First-principles data

* gas-phase dissociative electron attachment e⁻ + RuCpH(CO) → RuH(CO) + Cp⁻: PBE0-D3(BJ)//ωB97X-D3(BJ) (remark: not checked against measurements) thermochemical threshold energy at 0 K 1.92 eV
* gas-phase dissociative ionization e⁻ + SiMe2(NMe2) → SiMe(NMe2) + CH3⁺ + 2 e⁻: ωB97M-V//ωB97X-D3(BJ) (remark: not checked against measurements) thermochemical threshold energy at 0 K 11.68 eV